DFT results

Formula  Case  Method  Result
gaseous SnCl4(NCMe)  name: (acetonitrile)tetrachlorotin  ωB97X-D3(BJ)  shortest Sn-Cl distance (center to ligand) 2.291 Å; longest Sn-Cl distance (center to ligand) 2.312 Å; Sn-N distance 2.547 Å; smallest Cl-Sn-Cl angle 100 degrees; largest Cl-Sn-Cl angle 117 degrees; smallest Cl-Sn-N angle 79 degrees
gaseous SnCl4(OH2)  -  PBE0-D3(BJ)  shortest Sn-Cl distance (centre to ligand) 2.295 Å; longest Sn-Cl distance (centre to ligand) 2.319 Å; Sn-O distance (centre to ligand) 2.473 Å; intrinsic atomic orbital charge on the central Sn 1.32 e; Bader charge on the central Sn 2.13 e
gaseous SnCl3(NEt2)  name: trichloro(diethylamido)tin  ωB97X-D3(BJ)  shortest Sn-Cl distance (center to ligand) 2.290 Å; longest Sn-Cl distance (center to ligand) 2.304 Å; Sn-N distance 1.986 Å; smallest Cl-Sn-Cl angle 106 degrees; largest Cl-Sn-Cl angle 108 degrees; smallest Cl-Sn-N angle 109 degrees
gaseous SnCl3(StBu)⁻  doublet, anion of: (tert-butanethiolato)trichlorotin  ωB97X-D3(BJ)  shortest Sn-Cl distance (center to ligand) 2.400 Å; longest Sn-Cl distance (center to ligand) 2.541 Å; Sn-S distance 2.431 Å; smallest Cl-Sn-Cl angle 98 degrees; largest Cl-Sn-Cl angle 151 degrees; smallest Cl-Sn-S angle 92 degrees